Computed values

Crystal & Symmetry & Method & Result \\
\hline
ordered Hf$_{0.5}$Zr$_{0.5}$N & P4/mmm & r²SCAN & E$_{form}$ -1.93 eV per atom \\
(001)-oriented Sc$_2$Ta$_2$C$_3$N surface & I4/mmm & r²SCAN & specific surface energy 1.55 J/m^2 \\
WSiP3 & R3m & rev-vdW-DF2 & atomic volume 16.4 Å³ per atom \\
Ca3PbTe4 & Pmmm & Boltzmann transport with scattering in proportion to the density of states (r²SCAN's bands fitted to HSE06's, with spin-orbit coupling) & Seebeck coefficient at 600 K and an electron concentration of 10²¹ cm⁻³ with a scattering rate proportional to the density of states -46 μV/K; p-type Seebeck coefficient S (p = 10²¹ cm⁻³, T = 600 K, τ⁻¹ ∝ DOS) 33 μV/K \\